Simulation summary

Calculations on CaHfO6SrTi (No. 216) with GGA-PBE yield an E_form of -3.2 eV per atom. With GGA-PBE, we obtain for Sc2MnFeO6 (R3) an E_form of -2.5 eV per atom. With GGA-PBE, we obtain for AlBiO4 (No. 152) (remark: doubtful: it includes the strain energy of another functional's geometry) an E_form of -1.4 eV per atom. Calculations on MoNiTaW (No. 216) with PW91 (remark: doubtful: it includes the strain energy of another functional's geometry) yield an E_form of 0.1 eV per atom.